the Mg6S3Te2Se (10-10) surface (No. 157) (6.4 Å thick film) was studied in CHGNet 0.3.0 (machine-learned potential), where its surface formation energy equals 0.3 J/m^2. Within PBE, the PbCdSTe (11-20) surface (No. 160) (8.5 Å thick film) is found to have a surface formation energy of 0.1 J/m^2. A (11-20)-oriented surface of TiMoN2 (titanium molybdenum nitride) (No. 187) (8.5 Å thick film) was studied in PBE (remark: doubtful: it includes the strain energy of another functional's geometry), where its surface formation energy equals 2.6 J/m^2. the ilmenite-type zinc metatitanate (11-20) surface (No. 148) (7.6 Å thick film) was studied in SevenNet-0 (machine-learned potential), where its surface formation energy equals 0.9 J/m^2. Within LDA, a (010)-oriented surface of LaYSc2O6 (lanthanum yttrium scandium oxide) (No. 8) (6.9 Å thick film) (remark: doubtful: it includes the strain energy of another functional's geometry) is found to have a surface formation energy of 1.4 J/m^2. Within MACE-MPA-0 (machine-learned potential), the SnGeSb2 (11-20) surface (No. 160) (9.7 Å thick film) is found to have a surface formation energy of 0.2 J/m^2. the 2H-gallium monoarsenide (10-10) surface (10.3 Å thick film) was studied in PET-OMAD-S+D3(BJ) (machine-learned potential), where its surface formation energy equals 0.9 J/m^2. As measured, GaAs (F-43m) has a surface energy of 0.76 J/m² (single crystal, (110) face, double cantilever beam). Within PBEsol, the intermetallic FeCo5 (001) surface (No. 10) (12.0 Å thick film) is found to have a surface formation energy of 2.5 J/m^2. The (10-10) surface of MnCoS2 (P-3m1) (8.5 Å film) was studied in PET-OMat-S (machine-learned potential), where its surface formation energy equals 0.5 J/m^2. The (010) surface of Ga3P2Sb (Imm2) (6.1 Å film) was studied in PBE, where its surface formation energy equals 0.7 J/m^2. Within SevenNet-l3i5 (machine-learned potential), a (11-20)-oriented surface of Mg2Sn2As3 (magnesium tin arsenide) (No. 160) (10.1 Å thick film) is found to have a surface formation energy of 0.3 J/m^2. A (11-20)-oriented surface of ZnSiN2 (zinc silicon nitride) (No. 160) (9.2 Å thick film) was studied in MACE-MPA-0 (machine-learned potential), where its surface formation energy equals 0.9 J/m^2. The (010) surface of Hf3Zr2N5 (Immm) (9.0 Å film) was studied in PBEsol, where its surface formation energy equals 1.7 J/m^2. the ZnGePAs (11-20) surface (No. 160) (7.8 Å thick film) was studied in PET-OMAD-S (machine-learned potential), where its surface formation energy equals 0.7 J/m^2. The (100) surface of YTiGe (P4/nmm) (4.0 Å film) was studied in revPBE (remark: doubtful: it includes the strain energy of another functional's geometry), where its surface formation energy equals 1.5 J/m^2. Within PBEsol, the CaF2-type cobalt disilicide (110) surface (7.5 Å thick film) is found to have a surface formation energy of 2.0 J/m^2. Within r2SCAN, the PbGeO4 (010) surface (No. 65) (13.7 Å thick film) (remark: doubtful: it includes the strain energy of another functional's geometry) is found to have a surface formation energy of 1.0 J/m^2. A (001)-oriented surface of Ta2NbGe6 (tantalum niobium germanide) (No. 21) (20.5 Å thick film) was studied in PET-OMAD-S (machine-learned potential), where its surface formation energy equals 1.7 J/m^2. the GeSiO4 (100) surface (No. 4) (4.3 Å thick film) was studied in r2SCAN, where its surface formation energy equals 0.6 J/m^2. The (010) surface of ZrP2 (Pnma) (3.5 Å film) was studied in LDA (remark: doubtful: it includes the strain energy of another functional's geometry), where its surface formation energy equals 1.5 J/m^2. The (11-20) surface of ScTaC2 (R-3m) (7.9 Å film) was studied in PBEsol, where its surface formation energy equals 3.4 J/m^2. A (101)-oriented surface of LaFeSi (lanthanum iron silicide) (No. 129) (10.5 Å thick film) was studied in PBE (remark: doubtful: it includes the strain energy of another functional's geometry), where its surface formation energy equals 1.3 J/m^2. the Zr5CN4 (110) surface (No. 139) (6.9 Å thick film) was studied in SevenNet-l3i5 (machine-learned potential), where its surface formation energy equals 1.3 J/m^2. Within PBEsol, the (010) surface of GeSi3C (Cm) (3.5 Å film) is found to have a surface formation energy of 1.1 J/m^2.